Q: What does r2SCAN+rVV10 with HSE06 band edges give for S-site F in MgAl2S4 in R-3m (6c position, (x, y, z) = (0, 0, 0.3), growth chemical potentials minimizing the defect's E_form)?
A: The charge-state +1 formation energy (E_F at the VB maximum) is -1.13 eV and the charge-state -1 formation energy (E_F at the VB maximum) is 4.08 eV.

Task: estimate the r2SCAN with HSE06 band edges result for a K self-interstitial in KTP-type KSnO(PO4) (growth conditions giving the lowest defect formation energy) (remark: further charges may be stable).
Answer: charge-state +1 formation energy (E_F at the VB maximum) -2.82 eV

Q: What does r2SCAN with HSE06 band edges give for Ag at an interstitial site in quartz (SiO2) in P3_221 (growth conditions giving the lowest defect formation energy) (remark: further charges may be stable)?
A: The charge-state +2 formation energy (E_F at the VB maximum) is -1.63 eV, the charge-state +1 formation energy (E_F at the VB maximum) is -1.14 eV, the charge-state 0 formation energy (E_F at the VB maximum) is 4.89 eV and the charge-state -1 formation energy (E_F at the VB maximum) is 10.84 eV.

Q: What does r2SCAN with HSE06 band edges give for Cl on O's site in beta-Li3PO4 in Pmn21 (site 4b at 0.21 0.69 0.4, in the growth that favours it most)?
A: The charge-state +1 formation energy (E_F at the VB maximum) is -1.62 eV, the charge-state 0 formation energy (E_F at the VB maximum) is 3.65 eV and the charge-state -1 formation energy (E_F at the VB maximum) is 9.01 eV.